First-principles data

Calculations on orthorhombic CGePb2 (space group Fmm2) with DFT (r2SCAN) yield a DOS within ~0.2 eV of EF of 0.323 states/eV per atom and a mean carrier speed at the Fermi energy of 7.649 10⁵ m/s.